First-principles data

[hybrid DFT (HSE06)] TaHfMo4 [P-3m1] (remark: doubtful: it includes the strain energy of another functional's geometry): formation energy = -0.01 eV per atom
[DFT-PBEsol] Lu2Ti2O7 [C2/m], +3% uniaxial strain along [001]: energy relative to the unstrained cell = 4.871 meV/atom, uniaxial stress, positive in tension = 3.777 GPa
[hybrid DFT (HSE06)] YCu2GeAs [I4mm]: density of states within about 0.2 eV of the Fermi level = 0.373 states/eV per atom
[HISS+SOC] Ba4PbO5 [I4], under biaxial strain of +3% in the (001) plane: calculated band gap = 3.93 eV
[DFT-PBEsol] MgZnSiS4 [Imma] (remark: doubtful): mean electronic relative permittivity = 7.419, long-wavelength refractive index (mean over directions) = 2.724
[DFT (r2SCAN)] CdHg2S3 [Imm2] (remark: doubtful: two programs disagree under PBEsol): mean lattice thermal conductivity at 300 K = 0.913 W/(m K), mean lattice thermal conductivity at 300 K with a single isotope of each element = 0.918 W/(m K)
[DFT-PBEsol] EuFeCoP2 [I-4m2]: density of states within about 0.2 eV of the Fermi level = 0.767 states/eV per atom, spin polarisation near the Fermi level = 33.48 %, shear modulus (Hill average) = 73.04 GPa, Young's modulus (Hill average) = 177.2 GPa, elastic constant C11 = 280.2 GPa, elastic constant C12 = 86.70 GPa
[SevenNet-l3i5 (machine-learned potential)] CaCoOS [Cmc2_1]: volume = 16.9 Å³ per atom